orthorhombic Zn3Mg3Ni4Sr2 (Cmmm) / PET-OMat-S (machine-learned potential) / E_form -0.15 eV/atom